Calculated properties

Calculations on MnPt2Co in P3m1 with PET-OMat-S (machine-learned potential) (remark: not the ground state) yield a formation enthalpy of -0.04 eV atom⁻¹.

With DFT (PBEsol), we obtain for rhombohedral Sr2LaRuO6 in R-3, rhombohedral (remark: not the ground state) a volume of 14.5 Å^3/atom.